{"compound": "baddeleyite-type HfO2", "system": "Al-on-Hf substitution next to a W-on-Hf substitution, charge -1, spin 1, about C1 symmetry, nucleus: Hf with 7 O at 2.03 to 2.27 Å, 3.3 Å from the atom with the most spin", "method": "r²SCAN on HSE06 geometries", "site spin magnetisation (Voronoi-cell integration) [electrons]": 0.004}